Computed values

Calculations on MnAl12 in Im-3 with r²SCAN yield a compression modulus of 82 GPa. With r²SCAN, we obtain for Al1 Lu3 O6 in Cmc2_1, no. 36 a compression modulus of 166 GPa. Calculations on Bi2 O7 Sr2 in Imma, no. 74 with r2SCAN+rVV10 yield a compression modulus of 121 GPa. Calculations on RhVO4 (rhodium vanadate) in C2/m, no. 12 with r2SCAN+U yield a compression modulus of 179 GPa.